Formula  Symmetry  Theory  Remark  Result
MnRhPtGa  F-43m  PET-OMat-S (machine-learned potential)  doubtful: the cell is unstable against strain in DFT  C11 150.2 GPa; C12 186.7 GPa; C44 94.60 GPa
Hf2TiCN  R3m  PET-MAD-S 1.6 (machine-learned potential)  doubtful: the cell is unstable against strain in DFT  C11 341.2 GPa; C12 83.70 GPa; C13 82.69 GPa; C33 347.3 GPa; C44 16.83 GPa
CuRhZn₂  P4mm, No. 99  PET-OMat-S (machine-learned potential)  -  C11 119.3 GPa; C12 127.1 GPa; C13 112.4 GPa; C33 188.2 GPa; C44 57.93 GPa
Lu3Ni2O6  I4/mmm  PET-OMat-S (machine-learned potential)  -  C11 235.2 GPa; C12 59.24 GPa; C13 92.29 GPa; C33 250.3 GPa; C44 -20.53 GPa
C₂GeMo₄Sb  P6̄m2, No. 187  PET-OMAD-S (machine-learned potential)  doubtful: the cell is unstable against strain in DFT  C11 264.0 GPa; C12 155.6 GPa; C13 163.2 GPa; C33 256.7 GPa; C44 -12.12 GPa
ordered Ti₃Ge₀.₅Si₀.₅  P6̄m2, No. 187  PET-OMat-S (machine-learned potential)  doubtful: the cell is unstable against strain in DFT  C11 -307.1 GPa; C12 597.6 GPa; C13 91.16 GPa; C33 216.1 GPa; C44 52.91 GPa
Ba₂Cl₂MgTe₂  I4/mmm, No. 139  PET-OMAD-S (machine-learned potential)  -  C11 50.98 GPa; C12 11.79 GPa; C13 22.31 GPa; C33 56.21 GPa; C44 -1.66 GPa
AgSbSn  F4̄3m, No. 216  DFT-PBEsol  -  C11 96.45 GPa; C12 53.31 GPa; C44 -0.28 GPa